aqueous Ge(SiH₃)(OH)₂-SiH₃ + OH⁻ reaction (Ge–Si cleavage, SiGe cluster model), 4 further explicit waters, etchant at 1 mol/L, associative path | LC-ωPBE-D3(BJ)/SMD//B3LYP-D4 (remark: this method missed its lab check; ωB97M-V's barriers for Ge and SiGe are far above those from measured etch rates) | Gibbs free energy barrier at 25 °C (largest rise from the reactants or any preceding minimum): 88.7 kJ/mol | common logarithm of the transition-state theory (TST) rate per bond per second in 1 molar etchant at 25 °C: -2.8
OH⁻-mediated Si–N bond breaking in the SiF₃-NHSiH₃ cluster model of silicon nitride in water, 4 further explicit waters, etchant at 1 mol/L, an alternative to the lowest path found, associative path | PBE0-D3(BJ)/SMD//B3LYP-D4 (remark: this method missed its lab check; ωB97M-V's Si-N barriers are far below those from measured etch rates) | Gibbs free energy barrier at 25 °C (largest rise from the reactants or any preceding minimum): 50.1 kJ/mol
aqueous-phase scission of the silicon–oxygen bond in Si(OSiH₃)F₂-OSiH₃ (a molecular model for SiO₂) by the F⁻ ion, no further explicit waters, etchant at 1 mol/L, associative path | LC-ωPBE-D3(BJ)/SMD//B3LYP-D4 (remark: this method missed its lab check; rough, as its top isn't a saddle; with so few waters the barrier may be far off) | Gibbs free energy barrier at 25 °C (largest rise from the reactants or any preceding minimum): 124.0 kJ/mol | common logarithm of the transition-state theory (TST) rate per bond per second in 1 molar etchant at 25 °C: -8.9
NH₄⁺-assisted Ti–O cleavage by aqueous HF₂⁻ in the Ti(OH)₃-OTi(OH)₃ model of TiO₂, 3 further explicit waters, etchant at 1 mol/L, its parts already together, a path on which the metal first binds the new group | ωB97M-V/SMD//B3LYP-D4 (remark: this method missed its lab check; B3LYP-D4 and ωB97M-V disagree, so the saddle may be misplaced; the metal has fewer neighbors than in many solids, so may react far more easily than its film; the metal may hold too few waters; ωB97M-V's barriers on metals are below measured ones; forms with a further bridge, which can be much lower, were left out) | Gibbs free energy barrier at 25 °C (largest rise from the reactants or any preceding minimum): 59.3 kJ/mol | log10 of the Eyring rate constant per bond (s⁻¹) at 25 °C and 1 M preassociated etchant: 2.4
hydrolytic Ge–N bond scission by H2O in aqueous solution (oxidised germanium nitride surface modelled as a GeF₃-NH₂ cluster), 3 further explicit waters, in pure water, associative path | r2SCAN-D4/SMD//B3LYP-D4 (remark: this method missed its lab check) | Gibbs free energy barrier at 25 °C (largest rise from the reactants or any preceding minimum): 76.1 kJ/mol | log₁₀(k_TST/s⁻¹) per bond (pure H₂O, 25 °C): -0.5
NH₃-assisted hydrolysis of the Si–O bond of Si(OH)₂–O in the cyclic cluster Si(OH)₂O(SiH₂O)₄ modelling SiO₂, in aqueous solution, 3 further explicit waters, etchant at 1 mol/L, associative path | ωB97M-V/SMD//B3LYP-D4 (remark: this method missed its lab check) | Gibbs free energy barrier at 25 °C (largest rise from the reactants or any preceding minimum): 55.6 kJ/mol | common logarithm of the transition-state theory (TST) rate per bond per second in 1 molar etchant at 25 °C: 3.1 | common logarithm of the per-bond second-order rate constant k_2 in L mol⁻¹ s⁻¹ (Eyring theory, 25 °C, infinite dilution): 3.1
splitting of Si(CH₃)(OH)₂–OSiH₃ (a cluster mimicking low-k organosilica) at the Si–O bond by H₃PO₄ under aqueous conditions, 2 further explicit waters, etchant at 1 mol/L, an alternative to the lowest path found, associative path | ωB97M-V/C-PCM//B3LYP-D4 (remark: this method missed its lab check) | Gibbs free energy barrier at 25 °C (largest rise from the reactants or any preceding minimum): 87.1 kJ/mol
aqueous cleavage of the Si-C bond of Si(OH)2-CH2 in the ring Si(OH)2CH2(SiH2CH2) (a cluster model of SiC or SiCO) by acid hydrolysis with H3O⁺, 3 further explicit waters, etchant at 1 mol/L, direct path with no adduct | DLPNO-CCSD(T)/CBS//B3LYP-D4 plus ωB97M-V/SMD solvation (remark: this method missed its lab check; probably too high, as the hydronium must stay beside the bond) | Gibbs free energy barrier at 25 °C (largest rise from the reactants or any preceding minimum): 122.3 kJ/mol | common logarithm of the transition-state theory (TST) rate per bond per second in 1 molar etchant at 25 °C: -8.6
the aqueous cleavage of the Zr-O bond of Zr(OH)3-OZr(OH)3 (a cluster model of ZrO2) by H2O2 (keeping its O-O bond), 3 further explicit waters, etchant at 1 mol/L, a path on which the metal first binds the new group | PBE0-D3(BJ)/SMD//B3LYP-D4 (remark: this method missed its lab check; the metal has fewer neighbors than in many solids, so may react far more easily than its film; the metal may hold too few waters; ωB97M-V's barriers on metals are below measured ones; forms with a further bridge, which can be much lower, were left out) | Gibbs free energy barrier at 25 °C (largest rise from the reactants or any preceding minimum): 47.6 kJ/mol | common logarithm of the transition-state theory (TST) rate per bond per second in 1 molar etchant at 25 °C: 4.4
the aqueous cleavage of the Si-Si bond of SiH3-SiH3 (a cluster model of silicon) by F⁻, no further explicit waters, etchant at 1 mol/L, associative path | ωB97M-V/SMD//B3LYP-D4 (remark: this method missed its lab check; rough, as its top isn't a saddle; with so few waters the barrier may be far off) | Gibbs free energy barrier at 25 °C (largest rise from the reactants or any preceding minimum): 32.9 kJ/mol | common logarithm of the transition-state theory (TST) rate per bond per second in 1 molar etchant at 25 °C: 7.0
Si(GeH₃)₃–GeH₃ + H₃O⁺(aq) (Si–Ge acid hydrolysis, SiGe cluster model), 3 further explicit waters, etchant at 1 mol/L, direct path with no adduct | ωB97M-V/C-PCM//B3LYP-D4 (remark: this method missed its lab check; probably too high, as the hydronium must stay beside the bond; ωB97M-V's barriers for Ge and SiGe are far above those from measured etch rates) | Gibbs free energy barrier at 25 °C (largest rise from the reactants or any preceding minimum): 214.0 kJ/mol | common logarithm of the transition-state theory (TST) rate per bond per second in 1 molar etchant at 25 °C: -24.7
OH⁻ attack on Si(SiH₃)₃–Cl (molecular model of silicon after a halogen etch) in water with rupture of the Si–Cl bond, 2 further explicit waters, etchant at 1 mol/L, direct path with no adduct | ωB97M-V/SMD//B3LYP-D4 (remark: this method missed its lab check; rough, as its top isn't a saddle) | Gibbs free energy barrier at 25 °C (largest rise from the reactants or any preceding minimum): 32.7 kJ/mol | common logarithm of the transition-state theory (TST) rate per bond per second in 1 molar etchant at 25 °C: 7.1 | common logarithm of the per-bond second-order rate constant k_2 in L mol⁻¹ s⁻¹ (Eyring theory, 25 °C, infinite dilution): 7.1